Simulation summary

With rev-vdW-DF2, we obtain for trigonal Hf1 Se6 Sn1 Zr1 [P312] an elastic stiffness coefficient c44 of 9.31 GPa and a Poisson's ratio (Voigt–Reuss–Hill average) of 0.265. Calculations on Ni4SnSb [P4mm] with SevenNet-l3i5 (machine-learned potential) yield an elastic stiffness coefficient c44 of 19.92 GPa, a Poisson's ratio (Voigt–Reuss–Hill average) of 0.399, a vL (polycrystal) of 4.306 km s⁻¹, a polycrystalline shear wave velocity of 1.768 km s⁻¹ and a Debye temperature derived from elastic moduli of 243.6 K.